DFT results

compound, symmetry, system, theory, remark, result, expt.
Ba5OS4, "R-3m, #166", (10-17) face, DFT (r2SCAN), -, surface energy σ 0.38 J m⁻², -
RuSbS, P21/c, -, hybrid DFT (HSE06), -, computed E_g^dir 1.74 eV; computed electronic band gap E_g with SOC included 1.50 eV, -
RhThSb, "F-43m, #216", (210) face, DFT (r2SCAN), may be polar, surface energy σ 1.26 J m⁻², -
CaFe2O4-type Gd2BaO4, -, -, DFT (r2SCAN), -, cell volume per atom 16.1 Å3/atom, -
ZnSO4 (zinc sulphate), "F-43m, #216", -, DFT (r2SCAN), -, mass per unit volume 2.27 g/cm^3; E_hull (compound itself excluded from the hull) 97 meV/atom; cohesive energy per atom 4.10 eV/atom, "ZnSO4 (Pnma): cohesive energy = 2389 kJ/mol (enthalpy of atomisation at 298.15 K); ZnSO4 (orthorhombic, Pnma): density = 3.8 g/cm³ (298 K)"
Zr2CoGe2, C2/m, -, DFT (r2SCAN), -, bulk modulus B 147 GPa, -
La2InGe2, P4/mbm, -, DFT (r2SCAN), -, bulk modulus B 61 GPa, -
La4As3, "I-43d, #220", (111) face, r2SCAN+rVV10, -, surface energy σ 1.17 J m⁻², -